Compound, System, Method, Remark, Result
Mo(110) with 0.9 F per nm² on its terrace, "etch step *MoF2 + *F → MoF3(g) (the Mo is an adatom, and takes F from the terrace), 1.12 nm² cell", r2SCAN+rVV10, not checked against measurements, reaction energy to the most stable adsorbed product state found 0.51 eV
bare Ru(0001), "reaction SiMe2(nOct)(NMe2) → SiMe2(nOct)* + NMe2* (SiMe2(nOct)(NMe2) = (dimethylamino)dimethyl(octyl)silane), 1.57 nm² cell", rev-vdW-DF2//r2SCAN+rVV10, not checked against measurements, "energy change from isolated reactants to adsorbed products, surface annealed -2.38 eV"
pristine W(110), "reaction Ru(tmm)(CO)3 → C7H5O3Ru* + H* (by C-H scission; Ru(tmm)(CO)3 = tricarbonyl(trimethylenemethane)ruthenium) at a full inhibitor layer of acetylacetone (enol) (bound by Hacac → C5H7O2* + ½ H2; 2.7 per nm²), 1.48 nm² supercell", rev-vdW-DF2//r2SCAN+rVV10, not checked against measurements, energy change of reaction from isolated reactants to adsorbed products 1.55 eV
CCHCHCHCCHCH2CO* dissociation to CCHCHCHCCCH2CO* + H* at the (211) surface of rhodium, -, RPBE//rev-vdW-DF2, not checked against measurements, reaction energy with each species adsorbed separately -0.02 eV
non-crystalline SiO2 with 4.1 surface OH groups per square nanometer, "reaction O-H* + Ru(acac)3 → O-Ru(acac)2* + Hacac (Ru(acac)3 = tris(acetylacetonato)ruthenium) at a full inhibitor layer of acetic acid (bound by AcOH + OH* → C2H3O2* + H2O; 3.4 per nm²), less one molecule per cell,, 1.45 nm² supercell", optB88-vdW//r2SCAN+rVV10, not checked against measurements; one patch of a glass that a learned potential made; the slab has a lower form, energy change of reaction from isolated reactants to adsorbed products -0.77 eV; net reaction energy with reactants and products at infinite separation -0.07 eV
non-crystalline HfO2 with 6.7 surface OH groups per square nanometer, "reaction O-H* + Hf(MeCp)2Me(OMe) → O-Hf(MeCp)2Me* + MeOH (Hf(MeCp)2Me(OMe) = methoxo(methyl)bis(methylcyclopentadienyl)hafnium) at a full inhibitor layer of bis(dimethylamino)dimethylsilane (bound by SiMe2(NMe2)2 + H* → SiC4H12N* + C2H7N; 1.7 per nm²), 1.19 nm² supercell", optB88-vdW//r2SCAN+rVV10, "not checked against measurements; a product has no bond to the surface, and might desorb; a surface atom is drawn up, over an unknown barrier; one patch of a glass that a learned potential made", energy change of reaction from isolated reactants to adsorbed products 0.26 eV; net reaction energy with reactants and products at infinite separation 1.29 eV
reaction Ir(EtCp)(cod)* → Ir(cyclo[CCH2CH2CHCHCH2CH2CH])(EtCp)* + H* on Ir(111), "cod: 1,5-cyclooctadiene", r2SCAN+rVV10//rev-vdW-DF2, this method puts whole depositions too far uphill, reaction energy with each species adsorbed separately -3.00 eV
CO2* → CO* + O* on the Si-terminated tetragonal MoSi2(112) surface, -, rev-vdW-DF2, not checked against measurements, reaction energy with each species adsorbed separately -0.03 eV
the reaction Nb(CH3)2Cl2* → Nb(CH3)2Cl* + Cl* on Si-terminated NbSi2(10-12), -, RPBE//rev-vdW-DF2, this method puts whole depositions too far uphill; the surface itself rearranges, reaction energy with each species adsorbed separately -0.68 eV
Si(100)-(2×1):H with one H on each dimer atom, "etch step (*Si)SiCl3 → *SiCl + SiCl2(g) (SiCl2 leaving; once the site has reacted with 2 HCl), 1.18 nm² surface cell", rev-vdW-DF2//r2SCAN+rVV10, not checked against measurements, "energy change of the surface reaction up to the adsorbed products, without desorption 1.23 eV"
the reaction ScHCl2* + H* → ScCl2* + H2* on Al/Sc-terminated Al3Sc(111), -, optB88-vdW//rev-vdW-DF2, this method puts whole depositions too far uphill, reaction energy with each species adsorbed separately 0.51 eV